## Sc2ZrB4H2 (space group R-3m, no. 166)
DFT (r2SCAN) results
heat of formation: -0.86 eV atom⁻¹

## NaAlV2O7 (sodium aluminum vanadium oxide) (space group P2_1/c, no. 14)
DFT (r2SCAN) results
total (electronic + ionic) dielectric constant: 9.1

## BaPb2IF5 (space group P4/nmm, no. 129)
DFT (r2SCAN) results
total (electronic + ionic) dielectric constant: 22.5

## intermetallic RbPb4Bi3 (space group R-3m, no. 166)
DFT (r2SCAN) results
density ρ: 8.85 g/cm^3
decomposition energy ΔEd (compound minus competing phases): 73 meV atom⁻¹
cohesion energy: 2.43 eV atom⁻¹
Fermi-level density of states: 0.58 per eV per atom

## Li2CrO3 (space group C2/m)
hybrid DFT (HSE06) results
heat of formation: -2.09 eV atom⁻¹

## K2TeI2Cl4 (space group I4/m, no. 87)
r2SCAN+rVV10 results
atomic volume: 32.9 Å^3/atom

## LuYTe3 (lutetium yttrium telluride) (space group R-3, no. 148)
r2SCAN+rVV10 results
heat of formation: -1.57 eV atom⁻¹

## YSeF (space group P4/nmm, no. 129)
DFT (r2SCAN) results
rigidity modulus: 52 GPa
modulus of elasticity in tension: 133 GPa

## LiMg4Sb3 (lithium magnesium antimonide) (space group R-3m, no. 166)
DFT (r2SCAN) results
atomic volume: 26.9 Å^3/atom

## CsBiPtO3 (cesium bismuth platinum oxide) (space group C2/m, no. 12)
DFT (r2SCAN) results
magnetic moment per atom: 0.00 μ_B/atom

## PdHg (space group Pm-3m)
DFT (r2SCAN) results
density ρ: 14.55 g/cm^3
decomposition energy ΔEd (compound minus competing phases): 13 meV atom⁻¹
cohesion energy: 2.49 eV atom⁻¹
Fermi-level density of states: 0.36 per eV per atom
experiment: PdHg (potarite, P4/mmm): density 14.88 g/cm³

## K4BeSb2 (potassium beryllium antimonide) (space group R-3m, no. 166)
r2SCAN+rVV10, at 300 K with vibrations results
V(300 K) from r2SCAN with phonon contributions: 40.66 Å^3/atom

## TiO2-II (space group Pbcn)
DFT (r2SCAN) results
density ρ: 4.33 g/cm^3
decomposition energy ΔEd (compound minus competing phases): 8 meV atom⁻¹
cohesion energy: 6.77 eV atom⁻¹
experiment: density 4.37 g/cm³ (srilankite); TiO2 (phase not stated): cohesive energy 1916 kJ/mol (atomization enthalpy from thermochemical formation enthalpies)

## SrBrCl (space group P-62m, no. 189)
r2SCAN, quasi-harmonic to first order results
mean linear thermal expansion coefficient at room temperature from r2SCAN: 26.6 ×10⁻⁶ K⁻¹
r2SCAN Grüneisen parameter γ at room temperature: 2.07

## RhF3 (rhodium fluoride) (space group R-3c, no. 167), temperature: 300
Boltzmann equation in PET-OMAD (on a structure that the potential relaxed and DFT didn't) results
average κL at room temperature (MLIP, BTE): 20.70 W/mK
largest principal value of the lattice thermal conductivity tensor at room temperature (machine learning interatomic potential, phonon BTE): 27.30 W/mK
Boltzmann-transport lattice thermal conductivity κl along the poorest-conducting direction at room temperature from a machine-learned force field: 17.3 W/mK
lattice thermal conductivity anisotropy ratio κ_max/κ_min at room temperature (BTE, machine-learned potential): 1.58
average lattice thermal conductivity without isotope scattering at room temperature from the Boltzmann transport equation with a machine-learned interatomic potential: 20.70 W/mK
MLIP-BTE average phonon linewidth normalized by frequency at room temperature: 2.3 %

## W(PO4)N (space group Cmc21)
at 0 K, r2SCAN results
max. clamped EO coefficient rij: 39.69 pm/V
clamped n³r along the optimal direction: 584.2 pm/V
maximum clamped n³r/ε (ε along the applied field): 33.84 pm/V

## InGaSe2 (space group R3m)
r2SCAN+rVV10 results
density ρ: 5.28 g/cm^3
decomposition energy ΔEd (compound minus competing phases): 29 meV atom⁻¹
cohesion energy: 3.41 eV atom⁻¹

## Li2Be2AsP (space group P4/nmm), temperature: 300
DFT (r2SCAN) results
r2SCAN-BTE phonon thermal conductivity at room temperature, maximised over all directions: 9.09 W/mK
lowest directional κL at room temperature (r2SCAN): 2.51 W/mK
maximum-to-minimum directional phonon thermal conductivity ratio at room temperature from the r²SCAN functional: 3.6
isotopically pure average lattice thermal conductivity at room temperature (r2SCAN, BTE): 6.94 W/mK
r2SCAN BTE mode-averaged phonon linewidth normalized by frequency at room temperature: 2.5 %
coherence fraction κC/(κP + κC) at room temperature from r2SCAN BTE calculations: 5 %

## LuCdInSe3 (lutetium cadmium indium selenide) (space group Cmcm, no. 63)
r2SCAN+rVV10 results
atomic volume: 26.6 Å^3/atom

## KInS2 (space group I-42d)
DFT (r2SCAN) results
density ρ: 3.13 g/cm^3
decomposition energy ΔEd (compound minus competing phases): 35 meV atom⁻¹
cohesion energy: 3.42 eV atom⁻¹

## LuCuTe2 (lutetium copper telluride) (space group P2_1/m, no. 11)
r2SCAN+rVV10 results
highest hole effective mass in any crystal direction: 0.43 m_0
energy separation to the next band at the valence band maximum: 0.03 eV
smallest splitting between the lowest and next conduction bands near the conduction band minimum: 0.00 eV
smallest energy separation to the next band among states near the valence band maximum: 0.00 eV
electron DOS effective mass m*_DOS (limited): 1.34 m_0

## Li2HgCdSb2 (space group P-4m2)
r2SCANh results
atomic volume: 24.7 Å^3/atom

## RbMgPO4 (space group Pna2_1, no. 33)
hybrid DFT (HSE06) results
computed Eg: 6.42 eV

## CdZrF6 (cadmium zirconium fluoride) (space group R-3, no. 148)
r2SCAN+rVV10 results
density ρ: 4.41 g/cm^3
decomposition energy ΔEd (compound minus competing phases): 68 meV atom⁻¹
cohesion energy: 5.03 eV atom⁻¹

## gamma-LiFeO2
PBEsol, harmonic results
PBEsol frequency of the lowest zone-center optical mode (imaginary given as negative): 72 cm^-1
PBEsol maximum zone-center phonon frequency without the nonanalytic term: 515 cm^-1
PBEsol frequency of the softest cell-doubling mode (negative values denote imaginary modes): 80 cm^-1
PBEsol minimum phonon frequency ω_min (negative if imaginary, otherwise set to 0): 0 cm^-1
highest phonon frequency calculated with PBEsol: 558 cm^-1
PBEsol mean phonon frequency ⟨ω⟩: 329 cm^-1

## LiMnSb (lithium manganese antimonide) (space group R-3m, no. 166)
DFT (r2SCAN) results
electron band mass: 1.18 m_0

## intermetallic Li4Pd3Bi3 (space group I-4m2, no. 119)
DFT (r2SCAN) results
optical transmission window width above the lowest-energy plasmon: 0.00 eV
width of the energy window where the principal components of Re ε differ in sign: 0.00 eV
CIE 1976 a,b chroma: 54
CIELAB lightness: 85
CIE a*: 3
yellowness (b*): 54

## Ba3Ti3O6(BO3)2 (space group P31m, no. 157)
r2SCAN, for one domain at 0 K results
magnitude of the longitudinal piezoelectric coefficient d33 along c: 47.2 pC/N

## Pd2TeCl2 (space group Ibam, no. 72)
r2SCAN+rVV10 results
frequency of the softest optical mode at the Brillouin-zone center: 14 cm^-1
ω_max(Γ) with LO–TO splitting: 323 cm^-1

## TlAlO2 (space group R32), Mg on Al's site
r2SCAN, against HSE06's band edges results
defect donor level below the conduction band edge: 3.41 eV
acceptor energy level EA measured from the top of the valence band: 0.56 eV
depth of the deepest CTL from the closest band edge: 0.56 eV

## CsBaF3 (cesium barium fluoride) (space group R3c, no. 161)
DFT (r2SCAN) results
density ρ: 4.37 g/cm^3
decomposition energy ΔEd (compound minus competing phases): 60 meV atom⁻¹
cohesion energy: 4.66 eV atom⁻¹

## Hg2P2O7·2H2O (space group P-1, no. 2)
r2SCAN+rVV10 results
maximum Brillouin figure of merit n⁷p²/(ρv): 215.5 10⁻⁹ m² s/kg
pressure coefficient of the mean refractive index: 9.06 10⁻³ per GPa
maximum stress-optic constant C: 26.83 per TPa
maximum acousto-optic figure of merit M2 for longitudinal waves: 17.7 10⁻¹⁵ s³/kg